Calculated properties

Formula  Symmetry  System  Method  Result  observed
InCdSbTe  Pmn2_1  -  r2SCAN+rVV10  density 5.70 g/cm³; energy above competing phases 16 meV/atom; cohesive energy 2.65 eV/atom  -
Ga2Zn3Se6  C2  -  r2SCAN meta-GGA  density 5.16 g/cm³; energy above competing phases 14 meV/atom; cohesive energy 3.08 eV/atom  -
In6WO12  R-3  -  r2SCAN meta-GGA  density 7.55 g/cm³; energy above competing phases 7 meV/atom; cohesive energy 4.91 eV/atom  -
Zn4Pt4La3  Immm  -  r2SCAN meta-GGA  density 10.78 g/cm³; energy above competing phases -21 meV/atom; cohesive energy 4.63 eV/atom; states at Fermi level 0.49 per eV per atom  -
ordered Mg0.25Zn0.75S  P-43m  -  r2SCAN+rVV10  density 3.60 g/cm³; energy above competing phases 27 meV/atom; cohesive energy 3.52 eV/atom  -
Nb4Zr3Ba2O18  P2_1/c  -  r2SCAN meta-GGA  density 5.38 g/cm³; energy above competing phases 41 meV/atom; cohesive energy 6.92 eV/atom  -
Ag3AsSe3  R3c  -  r2SCAN+rVV10  density 6.55 g/cm³; energy above competing phases 20 meV/atom; cohesive energy 3.06 eV/atom  -
Y27PN26  Fm-3m  -  r2SCANh  density 5.77 g/cm³; energy above competing phases 40 meV/atom  -
Ti4C3N  R-3m  -  r2SCAN+rVV10  density 5.05 g/cm³; energy above competing phases 6 meV/atom; cohesive energy 7.24 eV/atom; states at Fermi level 0.18 per eV per atom  -
Co21V2B6  Fm-3m  -  r2SCAN meta-GGA  density 8.37 g/cm³; energy above competing phases 40 meV/atom; cohesive energy 5.19 eV/atom; states at Fermi level 0.71 per eV per atom  -
ordered inverse spinel lithium iron(II) chloride  -  -  r2SCAN+U+rVV10  density 2.56 g/cm³; energy above competing phases -2 meV/atom  -
CdMg2Te3  Cc  -  r2SCAN meta-GGA  density 4.39 g/cm³; energy above competing phases 2 meV/atom; cohesive energy 2.78 eV/atom  -
HfBi2  Pnnm  -  r2SCAN meta-GGA  density 12.28 g/cm³; energy above competing phases 10 meV/atom; cohesive energy 3.81 eV/atom; states at Fermi level 0.22 per eV per atom  -
HfPtZn2  F-43m  -  r2SCAN meta-GGA  density 13.19 g/cm³; energy above competing phases 79 meV/atom; cohesive energy 4.36 eV/atom; states at Fermi level 0.40 per eV per atom  -
BeTl2SiTe4  I-42m  -  r2SCAN meta-GGA  density 6.56 g/cm³; energy above competing phases 19 meV/atom; cohesive energy 3.02 eV/atom  -
AlCo2Gd2  Immm  -  r2SCAN meta-GGA  density 7.94 g/cm³; energy above competing phases 32 meV/atom; cohesive energy 4.45 eV/atom; states at Fermi level 0.76 per eV per atom  -
ordered AlSb0.25As0.75  P-43m  -  r2SCAN+rVV10  density 3.89 g/cm³; energy above competing phases 30 meV/atom; cohesive energy 3.85 eV/atom  -
InLiSiSe4  I-4  -  r2SCAN+rVV10  density 4.42 g/cm³; energy above competing phases 8 meV/atom; cohesive energy 3.64 eV/atom  -
CdDy2S4  Fd-3m  -  r2SCAN+rVV10  density 5.36 g/cm³; energy above competing phases 16 meV/atom  density 5.28 g/cm³ (spinel, calculated from lattice parameter)
OsScP  R3  -  r2SCAN meta-GGA  density 9.89 g/cm³; energy above competing phases 33 meV/atom; cohesive energy 6.27 eV/atom; states at Fermi level 0.12 per eV per atom  -
Heusler AlTiPd2  -  -  r2SCAN meta-GGA  density 7.98 g/cm³; energy above competing phases -28 meV/atom; cohesive energy 4.89 eV/atom; states at Fermi level 0.82 per eV per atom  -
Cd8Zn3AuTe12  P1  -  r2SCAN+rVV10  density 6.03 g/cm³; energy above competing phases 41 meV/atom; cohesive energy 2.51 eV/atom; states at Fermi level 0.29 per eV per atom  -
Sn4Ag4Sr3  Immm  -  r2SCAN meta-GGA  density 6.36 g/cm³; energy above competing phases 30 meV/atom; cohesive energy 3.18 eV/atom; states at Fermi level 0.40 per eV per atom  -
CoPdSi  P4/nmm  -  revTPSS  density 8.69 g/cm³; states at Fermi level 0.64 per eV per atom  -
ordered Ga2Ge0.25Si1.75O7  P1  -  r2SCAN meta-GGA  density 4.35 g/cm³; energy above competing phases 37 meV/atom; cohesive energy 5.63 eV/atom  -
VIn3O7  P2_1/c  -  r2SCAN+U  density 6.02 g/cm³; energy above competing phases 102 meV/atom  -
Ta2MgN4  Cmcm  -  r2SCAN+rVV10  density 9.51 g/cm³; energy above competing phases 78 meV/atom; cohesive energy 6.65 eV/atom  -
GaY3O6  Ia-3  nonmagnetic calculation  r2SCAN meta-GGA  density 5.27 g/cm³; cohesive energy 6.53 eV/atom  -
Mo7SeBr16Cl8  Cm  -  r2SCAN+U+rVV10  density 4.14 g/cm³; energy above competing phases 73 meV/atom  -
SnNiSc  Pnma  -  r2SCAN meta-GGA  density 6.84 g/cm³; energy above competing phases -2 meV/atom; cohesive energy 4.63 eV/atom; states at Fermi level 0.45 per eV per atom  -
Nb6Pd7Al16  Fm-3m  -  r2SCAN+rVV10  density 6.47 g/cm³; energy above competing phases 111 meV/atom; cohesive energy 5.12 eV/atom; states at Fermi level 0.43 per eV per atom  -
Ga2TeSe2  Cc  -  r2SCAN+rVV10  density 5.33 g/cm³; energy above competing phases 30 meV/atom; cohesive energy 3.36 eV/atom  -